crystal, symmetry, system, theory, remark, 3D O vacancy migration barrier [eV]
FeMoO6Sr2, #87, -, "r2SCAN+U (on a learned potential's structures, which DFT didn't relax again where its forces were small, with any size correction from that potential's own relaxations)", here with no correction for the supercell's size, 0.64
AlTaO4, I41md, "ion: O, by: vacancy, directions: 3", "r2SCAN (on a learned potential's structures, which DFT didn't relax again where its forces were small, with any size correction from that potential's own relaxations)", -, 0.77
La2Zr2O7, Fd-3m, -, "r2SCAN (on a learned potential's structures, which DFT didn't relax again where its forces were small, with any size correction from that potential's own relaxations)", -, 0.63
CaCrLaO6Ti, #7, -, "r2SCAN+U (on a learned potential's structures, which DFT didn't relax again where its forces were small, with any size correction from that potential's own relaxations)", -, 0.80
Al5Gd3O12, #230, -, "r2SCAN (on a learned potential's structures, which DFT didn't relax again where its forces were small, with any size correction from that potential's own relaxations)", -, 0.93
orthoferrite FeO3Y, -, -, "r2SCAN+U (on a learned potential's structures, which DFT didn't relax again where its forces were small, with any size correction from that potential's own relaxations)", -, 0.79